At the HSE06 hybrid DFT level, CaYO2(NO2) [Cm] shows a calculated least direct gap of 4.02 eV and an energy above competing phases of 122 meV/atom.